Computed values

We ran r²SCAN on Zr4O3 [R-3m] and found that its bulk modulus is 151 GPa.
When Ti2ReSi [Fm-3m] is calculated with r²SCAN, the formation energy per atom is -0.5 eV atom⁻¹.
When tetragonal HgB₄As₄S [I4̄, no. 82] is calculated with r²SCAN+rVV10, the modulus of rigidity (G) is 83 GPa and the modulus of elasticity is 197 GPa.
When the (130) surface of CeMgZr3N6 [Cmc21] is calculated with r²SCAN, the ionization potential (IP) is 3.9 eV.
When triclinic In₂RbTe₄ [P1̄, no. 2] is calculated with r²SCAN+rVV10, the magnetic moment is 0.0 μB/atom.
We ran r²SCAN on cubic Ta₃Ti₅N₈ [Im3̄m, no. 229] and found that its formation energy per atom is -1.6 eV atom⁻¹.
When orthorhombic Au₂RuReNb₂ [Pmma, no. 51] is calculated with r²SCAN, the formation energy per atom is -0.2 eV atom⁻¹.
We ran r²SCAN+rVV10 on rhombohedral ordered Ga₃.₅Al₃.₅O₉ [R32, no. 155] and found that its formation energy per atom is -2.6 eV atom⁻¹.
We ran r²SCAN on RaAgAuGeS4 [P21212] and found that its formation energy per atom is -0.9 eV atom⁻¹.
We ran r²SCAN on orthorhombic Al₃Co₄Y₄Lu [Pmc2₁, no. 26] and found that its maximum local magnetic moment is 1.42 μB, its μ_0M_s is 0.00 T, its magnitude of the spin polarisation P at the Fermi energy is 0.00 % and its magnetic energy difference ΔE = E_other − EFM (lowest-energy other order) is -54 meV per magnetic atom.
When cubic HgCaCs₂F₆ [Fm3̄m, no. 225] is calculated with r²SCAN+rVV10, the ρ_calc is 5.57 g/cm^3, the E_compound − E_competing phases is 2 meV atom⁻¹ and the cohesive energy is 4.00 eV atom⁻¹.
We ran r²SCAN+rVV10 on the (0001) facet of hexagonal ThCeO₄ [P6₃mc, no. 186] (remark: may be polar) and found that its surface energy σ is 0.6 J/m2.
When La2Te3 [Fddd] is calculated with r²SCAN+rVV10, the ρ_calc is 5.36 g/cm^3, the E_compound − E_competing phases is 98 meV atom⁻¹ and the cohesive energy is 4.98 eV atom⁻¹. As measured, La2Te3 (I-43d) has a cohesive energy of 4.76 eV per atom (heats of formation). As measured, La2Te3 (Th3P4-defect structure, I-43d) has a density of 6.6 g/cm³.
When high quartz (SiO₂) is calculated with PET-MAD corrected by r²SCAN, by classical dynamics (remark: an upper limit), the log₁₀ of the oxygen self-diffusion coefficient (or its upper limit) from molecular dynamics with a DFT-corrected interatomic potential at 1200 K with 2% of O sites vacant is -8.00 cm²/s and the log O-ion conductivity (or upper bound) at 1200 K with 2% O vacancies is -2.51 log₁₀ of S/cm.
We ran r²SCAN+U on triclinic Ti₁₁ScCuO₂₄ [P1̄, no. 2] and found that its modulus of rigidity (G) is 58 GPa and its modulus of elasticity is 159 GPa.
When hexagonal ordered Hf₀.₅Zr₀.₅As [P6̄m2, no. 187] is calculated with r²SCAN, the ρ_calc is 8.65 g/cm^3, the E_compound − E_competing phases is 0 meV atom⁻¹, the cohesive energy is 5.69 eV atom⁻¹ and the DOS(EF) is 0.31 per eV per atom.
We ran G₀W₀@r²SCAN (with r²SCAN's spin-orbit coupling added) on tetragonal Ga₂ZnGeAs₄ [I4̄2m, no. 121] and found that its computed smallest direct gap from G0W0 with spin-orbit coupling is 1.23 eV and its computed minimum direct gap minus fundamental gap from G0W0 with spin-orbit coupling is 0.00 eV.
When PbSnO3 [Imma] is calculated with r²SCAN, the ρ_calc is 9.19 g/cm^3, the E_compound − E_competing phases is 65 meV atom⁻¹ and the cohesive energy is 4.49 eV atom⁻¹. Measurements on PbSnO3 (phase not stated) find a density of 8.1 g/cm³.
We ran r²SCAN on the (010) facet of monoclinic ZrLa₂CaO₆ [P2₁/c, no. 14] (remark: on (010), nearest to Ca and O) and found that its E_ads(dissociated H₂, adjacent fragments, r2SCAN) is -0.40 eV.
When the (210) surface of W8O25 [P-4] is calculated with r²SCAN, the surface energy σ is 0.6 J/m2.
We ran r²SCAN on the (011) surface of GaVO4 [Cmcm] and found that its surface energy σ is 0.6 J/m2.
When Sr4CuO6 [C2/c] is calculated with r²SCAN, the ρ_calc is 5.30 g/cm^3, the E_compound − E_competing phases is 80 meV atom⁻¹ and the cohesive energy is 4.87 eV atom⁻¹.
When trigonal ordered AuIn₀.₅Ga₀.₅O₂ [P3̄m1, no. 164] is calculated with HSE06, the mean atomic volume is 13 Å³/atom.
We ran r²SCAN on tetragonal ordered CsMg₄Sb₀.₃₇₅As₂.₆₂₅ [P4mm, no. 99] and found that its bulk modulus is 29 GPa.